Computed values

Compound; Space group; Case; Theory; Remark; Result
a free-standing (001) film of 6 cation layers cut from tetragonal (P42/nmc) HfO2; -; indexed on a 3.6 × 3.6 × 5.2 Å cell, with 1 × (O replaced by 2 Cl) on each face per 25 Å² cell; r2SCAN+rVV10; "not checked against measurements; it may have no barrier to the lower form; only metastable"; "mean bond length in cation plane 1 from each surface, averaged over both sides 2.181 Å; mean bond length in cation plane 2 from each surface, averaged over both sides 2.146 Å; mean bond length in cation plane 3 from each surface, averaged over both sides 2.154 Å"
hexagonal Ta5N6; P63/mcm; Cr at an interstitial site (Cr_i); optB86b-vdW on r2SCAN geometries; not checked against measurements; dissolution energy of Cr, referenced to bulk Cr 1.91 eV
GaP (space group F-43m) doped with S to 1.5×10²¹ cm⁻³ (6.25% substitution of P); -; periodic charge-neutral doping, pristine r2SCAN lattice constants, SOC not included; HSE06 on r2SCAN geometries; "not checked against measurements; the sampled k-points may miss some valleys"; Fermi energy above the conduction band edge for jellium doping of the pure host to the same electron density 0.354 eV
monoclinic Ga2O3; -; Li-N pair (Li_Ga–N_O), charge +1, spin 1, on the Ga site with 4 O at a mean 1.84 Å and the O site with 3 Ga at a mean 1.91 Å, about C1 symmetry, nucleus: O with 3 Ga at 1.84 to 1.92 Å, 2.61 Å from the atom with the most spin; hybrid DFT (HSE06); -; "isotropic part of the ¹⁷O hyperfine tensor -8.03 MHz; axial component of the ¹⁷O hyperfine tensor, (A∥ − A_iso)/2 -2.29 MHz; ¹⁷O quadrupole coupling constant 7.08 MHz; EFG asymmetry parameter η 0.13; spin density integrated over the atom's Voronoi cell 0.027 electrons; integrated s spin density inside the atomic PAW sphere 0.002 electrons"